First-principles data

crystal & space group & case & functional & largest eigenvalue of the on-site force-constant matrix (all other atoms held fixed) [eV/Å²] & intermediate principal value of the onsite force-constant tensor Φ_ii (all other atoms clamped) [eV/Å²] & minimum principal value of the onsite force-constant tensor Φ_ii (all other atoms clamped) [eV/Å²] \\
\hline
4H-SiC & P63mc & C on Si's site next to Ge on Si's site, 4H polytype, charge 0, Cs symmetry, atom: the defect's C, with 4 C as neighbours & r2SCAN & 22.1 & 21.2 & 20.8 \\
low quartz (silica) & - & O–S complex (O_i–S_O), charge 0, C1 symmetry, atom: the defect's O, with 1 Si and 1 S as neighbours & r2SCAN & 40.0 & 19.7 & 4.20 \\
diamond cubic silicon & - & C–As complex (C_i–As_Si), charge +1, C1 symmetry, atom: the defect's C, with 3 Si as neighbours & r2SCAN & 34.8 & 28.3 & 2.04 \\